DFT results

cubic VIr3(110)/cubic ZnSe2(110) stack by r²SCAN+rVV10 with HSE06 band edges (remark: this method failed a lab check: a barrier's change between two metals on one substrate) => Ec − EF at the interface 1.47 eV, EF − Ev at the interface 0.180 eV
cubic VN(100)/tetragonal Ca4Bi2O(001) stack by r²SCAN+rVV10 with HSE06 band edges (remark: this method failed a lab check: a barrier's change between two metals on one substrate) => Ec − EF at the interface 0.849 eV, EF − Ev at the interface 0.0744 eV
Zr5Si3 on In2AsP(001) by r²SCAN with HSE06 band edges (remark: this method failed a lab check: a barrier's change between two contacts on one III–V crystal; this method failed a lab check: a barrier's change between two nitrides or other such compounds on Si or Ge) => Ec − EF at the interface -0.0168 eV, EF − Ev at the interface 0.768 eV
orthorhombic RuB2(110)/orthorhombic InOF(100) stack by r²SCAN+rVV10 with HSE06 band edges (remark: this method failed a lab check: a barrier's change between two metals on one substrate) => Ec − EF at the interface -0.474 eV, EF − Ev at the interface 3.62 eV